According to r2SCAN+rVV10, a slab model of the tetragonal HfO2 (001) surface (P42/nmc, free-standing, 6 cation layers) (indices based on a 3.6 × 3.6 × 5.2 Å unit cell, -1.5% in-plane biaxial strain, no adsorbates) (remark: not checked against measurements) has an ECN of cation layer 1 from each surface, averaged over the two sides of 4.7, an ECN of cation layer 2 from each surface, averaged over the two sides of 5.9 and an ECN of cation layer 3 from each surface, averaged over the two sides of 6.3.
According to r2SCAN+rVV10, a polar o-phase (Pca21) Hf0.5Zr0.5O2 (001) film with 2 layers of metal ions and vacuum on both sides (polar c axis, alternating Hf and Zr planes, 2 O per 26 Å² cell on each surface replaced by 2 F apiece, surfaces labeled by the as-cut polarization) (remark: not checked against measurements; the film left that phase as it relaxed, and what it became depends on the search) has a cation layer 1 effective coordination number (layers numbered from the +P face) of 6.9 and a cation layer 2 effective coordination number (layers numbered from the +P face) of 6.9.
At the r2SCAN+rVV10 level, a free-standing (110) film of 8 cation layers cut from polar orthorhombic (Pca21) ZrO2 (polar axis c, with 1 × (3 O replaced by 2 N) on each face per 37 Å² cell) (remark: not checked against measurements) shows an ECN of cation layer 1 from each surface, averaged over the two sides of 4.85, an ECN of cation layer 2 from each surface, averaged over the two sides of 6.1, an ECN of cation layer 3 from each surface, averaged over the two sides of 6.8 and an ECN of cation layer 4 from each surface, averaged over the two sides of 6.5.